DFT results

At the r2SCAN+D3 level, amorphous As48Sb11.5Se40.5 (remark: a learned potential made the glass) shows a formation energy of -0.00516 eV/atom.